Computed values

compound & system & functional & remark & electrons donated by the defect to the electrode (Bader) & QTAIM atomic charge of H [e] \\
\hline
extra H atom at an interstitial site in a stack of monoclinic HfO$_2$(001) between TiN(111) electrodes & 8.2 Å from the electrode's outer plane at interface 1, in the monoclinic HfO2, 6.3×10¹³ per cm² & LAK & one site in one model & 0.03 & -0.57 \\